Calculated properties

Task: estimate the r²SCAN+rVV10 result for cubic PdGeTe (1 0 0) (P213).
Answer: surface energy 0.78 J/m²

Task: estimate the HSEsol result for TlAu2ScCl6 (C2/m).
Answer: calculated band gap 4.22 eV

Task: estimate the r2SCAN meta-GGA result for orthorhombic Ba2ZnAs2 (Ibam).
Answer: net moment 0.00 μB per atom

Q: What does r²SCANh give for hexagonal CuTa3O8 (P-62m)?
A: The electronic permittivity is 5.84, the lowest optical vibration at Γ is 26 cm⁻¹ and the highest vibration at Γ, with the longitudinal shift is 891 cm⁻¹.